First-principles data

Zr2TiSn2Se10 (P3m1), neutral vacancy on the Se sublattice (VSe) (site 7 of 10), supercell size: 45 atoms by r²SCAN+D3(BJ) => mean outward shift of the defect site's first shell of neighbours 0.052 Å, largest shift of a host atom 0.575 Å